First-principles data

compound & space group & theory & interband imaginary permittivity ε″ at 0.5 eV & interband imaginary permittivity ε″ at 0.75 eV & interband imaginary permittivity ε″ at 1 eV & interband imaginary permittivity ε″ at 1.25 eV & interband imaginary permittivity ε″ at 1.5 eV & interband imaginary permittivity ε″ at 2 eV \\
\hline
HfSnBi & P4/nmm, #129 & r²SCAN+rVV10 & 27 & 25 & 21 & 15 & 16 & 19 \\